Q: What does r2SCAN+rVV10 give for a surface Ru atom (bonded to 9 Ru, and to Cl of the adsorbate; 1.2 Å below the adsorbate-free surface's top heavy atom; one of 2 alike) beside reacted PCl3 (split into ClP (on O and Ru) and 2 × Cl (on Ru)) on Ru(0001) with a quarter monolayer of atomic oxygen adsorbed at hcp hollows in a (2×2) arrangement (areal coverage of 0.99 per square nanometer) (remark: other products may be lower)?
A: The smallest bond length d(Ru–Ru) is 2.57 angstrom, the longest Ru-Ru bond distance is 2.72 angstrom and the d(Ru–Cl_ads) is 2.47 angstrom.